Calculated properties

| Compound | Case | Functional | Remark | O 1s binding energy (referenced to the vacuum level of the adsorbate-free surface, calibrated to one measured line) [eV] | ΔEB(O 1s) relative to the substrate line [eV] |
|---|---|---|---|---|---|
| α-cristobalite SiO2 (101) with silanol number αOH = 4.9 nm⁻² (single silanols) | surface O atom (bonded to H and Si, and to Ti of the adsorbate; donating an H bond to O; level with the adsorbate-free surface's top heavy atom) beside intact adsorbed TiBr4, coverage 0.61 per nm² | PBEsol ΔSCF on r2SCAN+rVV10 geometries | its lab check passed, but had no case like this | 538.81 | 0.86 |